Calculated properties

According to DFT (r2SCAN), SrCa2Mg (P4mm) has a computed VBM–CBM gap of 0.00 eV. At the r2SCAN+rVV10 level, Cd₂AsI (#122) shows a computed VBM–CBM gap of 1.11 eV. At the r2SCAN+rVV10 level, ScTiB4 (P6/mmm) shows a computed VBM–CBM gap of 0.00 eV. According to DFT (r2SCAN), Sr₂Pt₄In₃ (#64) has a computed VBM–CBM gap of 0.00 eV. At the DD-r2SCANH with spin-orbit coupling level, zinc-blende magnesium selenide (#216) shows a computed VBM–CBM gap of 4.52 eV. In the lab, it shows a band gap of 4.05 eV (zinc blende, 300 K). According to DFT (r2SCAN), Ag₅Au₃ (#65) has a computed VBM–CBM gap of 0.00 eV. According to hybrid DFT (HSE06), Bi₃SbSe₆ (#11) has a computed VBM–CBM gap of 1.46 eV. According to hybrid DFT (HSE06), Zn2PtO4 (Imma) has a computed VBM–CBM gap of 2.34 eV. At the DD-RSH-CAM with spin-orbit coupling level, Na5GaGe2 (P21/m) shows a computed VBM–CBM gap of 0.45 eV. At the hybrid DFT (HSE06) level, Ag2NiF6 (P42/mnm) shows a computed VBM–CBM gap of 0.29 eV. At the DFT (r2SCAN) level, Y₃NbO₇ (#20) shows a computed VBM–CBM gap of 3.35 eV. According to r2SCAN+rVV10, CdSc2Se4 (Fd-3m) has a computed VBM–CBM gap of 0.86 eV.